Simulation summary

Calculations on double perovskite Ba2MoNiO6 [Fm-3m] with HSE06 yield a theoretical smallest direct gap of 3.77 eV.
With HSE06, we obtain for Cs2NpO12Ta3 [R-3m] a theoretical smallest direct gap of 2.45 eV, a theoretical band-gap energy (incl. SOC) of 2.16 eV and a theoretical minimum direct band gap with spin-orbit coupling of 2.22 eV.
Calculations on Fr2FeF6 [I4/mmm] with HSE06 yield a theoretical smallest direct gap of 2.14 eV and a theoretical band-gap energy (incl. SOC) of 2.14 eV.
With HSE06, we obtain for C10H14N2O4S [P-1] a theoretical smallest direct gap of 4.14 eV and a theoretical band-gap energy (incl. SOC) of 4.12 eV.
With HSE06, we obtain for K2PaNp2Se6 [C2/m] a theoretical smallest direct gap of 2.12 eV.
With HSE06, we obtain for Cs3Tb2DyTe6 [C2/m] (remark: 4f levels left out) a theoretical smallest direct gap of 2.52 eV, a theoretical band-gap energy (incl. SOC) of 1.58 eV and a theoretical minimum direct band gap with spin-orbit coupling of 2.38 eV.
Calculations on Mn(H2PO4)2·2H2O [P21/c] with HSE06 yield a theoretical smallest direct gap of 5.81 eV.
With r²SCAN+U+rVV10, we obtain for CFeO7S [P-1] a theoretical smallest direct gap of 1.36 eV.
Calculations on Ag3S4V [Pmn21] with HSE06 yield a theoretical smallest direct gap of 1.69 eV and a theoretical band-gap energy (incl. SOC) of 1.39 eV.
Calculations on CsRbMnBr4 [P21/m] with HSE06 yield a theoretical smallest direct gap of 4.68 eV.
With HSE06, we obtain for Ac2NiNpO8 [P-1] a theoretical smallest direct gap of 2.55 eV and a theoretical band-gap energy (incl. SOC) of 2.36 eV.
With HSE06, we obtain for Ag2CeCl6Cs [R-3] a theoretical smallest direct gap of 4.52 eV.
With HSE06, we obtain for BaNd2O5Pd [P4/mbm] (remark: 4f levels left out) a theoretical smallest direct gap of 4.17 eV.
Calculations on Cl2CrI2Rb2 [Cmce] with HSE06 yield a theoretical smallest direct gap of 2.89 eV and a theoretical band-gap energy (incl. SOC) of 2.88 eV.
With GW (G₀W₀@r²SCAN), we obtain for CrVO4-type O4PTi a theoretical smallest direct gap of 2.71 eV, a theoretical band-gap energy (incl. SOC) of 2.64 eV, a quasiparticle residue at the top of the valence band of 0.70 and a Z_CBM of 0.71.
With HSE06, we obtain for AcB2CeO6 [C2/c] a theoretical smallest direct gap of 4.27 eV.
Calculations on C13H12Br2N4OPb [P-1] with HSE06 yield a theoretical smallest direct gap of 3.07 eV, a theoretical band-gap energy (incl. SOC) of 3.02 eV and a theoretical minimum direct band gap with spin-orbit coupling of 3.03 eV.
Calculations on Ba2Cu2AmNbO8 [P4/mmm] with HSE06 yield a theoretical smallest direct gap of 1.52 eV.
With HSE06, we obtain for Ti2ON2 [P1] a theoretical smallest direct gap of 2.01 eV and a theoretical band-gap energy (incl. SOC) of 2.01 eV.
Calculations on As2BaCeO8 [P-3] with HSE06 yield a theoretical smallest direct gap of 3.39 eV, a theoretical band-gap energy (incl. SOC) of 3.25 eV and a theoretical minimum direct band gap with spin-orbit coupling of 3.26 eV.
Calculations on MnTe5Zn4 [I-4] with HSE06 yield a theoretical smallest direct gap of 2.54 eV and a theoretical band-gap energy (incl. SOC) of 2.31 eV.
Calculations on C9H12CuN2O7 [P-1] with HSE06 yield a theoretical smallest direct gap of 4.22 eV.
Calculations on C16H14FeN6S4 [P-1] with r²SCAN+rVV10 yield a theoretical smallest direct gap of 0.59 eV.
Calculations on C13H10BrN3 [P21] with HSE06 yield a theoretical smallest direct gap of 3.43 eV and a theoretical band-gap energy (incl. SOC) of 3.21 eV.